Calculated properties

DFT (r2SCAN) predicts that an In atom (bonded to 5 O; 3.70 Å from the defect) at an O vacancy (charge +2; the missing O was bonded to 4 In; nearest metals In at 2.1 Å, In at 2.2 Å, In at 2.5 Å, In at 2.6 Å and Zn at 3.4 Å) in amorphous In-Ga-Zn oxide (In:Ga:Zn = 10:1:1) (remark: not checked against measurements; a learned potential made the glass; without the cell's charged background, about 0.2 eV higher per unit of positive charge; with the core hole its sign may differ) has an In 1s BE shift (initial state only) vs. mean In BE of the defect-free film of -0.53 eV and an initial-state In 1s core-level shift (CLS) from the same atom's binding energy in the pristine structure of 0.01 eV.

DFT (r2SCAN) gives an In atom (bonded to 6 O; 2.57 Å from the defect) at an O vacancy (charge +2; the missing O was bonded to 4 In; nearest metals In at 2.4 Å, In at 2.4 Å, In at 2.5 Å, In at 2.6 Å and Zn at 3.7 Å) in amorphous indium-zinc oxide (5:1 In:Zn) (remark: not checked against measurements; a learned potential made the glass; without the cell's charged background, about 0.2 eV higher per unit of positive charge; with the core hole its sign may differ) an In 1s BE shift (initial state only) vs. mean In BE of the defect-free film of 0.23 eV and an initial-state In 1s core-level shift (CLS) from the same atom's binding energy in the pristine structure of 0.21 eV.

DFT (r2SCAN) predicts that an In atom (bonded to 6 O; 3.90 Å from the defect) at interstitial H (charge -1; as a hydroxyl; nearest metals Ga at 2.4 Å, Zn at 2.5 Å, In at 2.6 Å, In at 2.8 Å and In at 2.9 Å) in a-In–Ga–Zn–O with cation ratio In:Ga:Zn = 3:1:1 (remark: not checked against measurements; a learned potential made the glass; it may ionize in a larger cell; metals trap two of the electrons, and in HSE06 such forms are almost never as stable as charge +1; includes a lasting rearrangement of the glass; without the cell's charged background, about 0.2 eV higher per unit of positive charge; with the core hole its sign may differ) has an In 1s BE shift (initial state only) vs. mean In BE of the defect-free film of 0.03 eV and an initial-state In 1s core-level shift (CLS) from the same atom's binding energy in the pristine structure of -0.04 eV.

DFT (r2SCAN) predicts that an In atom (bonded to 5 O; 2.92 Å from the defect) at interstitial H (charge -1; as H on metal; nearest metals Zn at 1.6 Å, Zn at 1.7 Å, In at 2.9 Å, In at 2.9 Å and Zn at 3.0 Å) in amorphous In-Ga-Zn oxide (In:Ga:Zn = 1:1:4) (remark: not checked against measurements; a learned potential made the glass; usually not the lowest form at this charge; without the cell's charged background, about 0.2 eV higher per unit of positive charge; with the core hole its sign may differ) has an In 1s BE shift (initial state only) vs. mean In BE of the defect-free film of 0.34 eV and an initial-state In 1s core-level shift (CLS) from the same atom's binding energy in the pristine structure of 0.25 eV.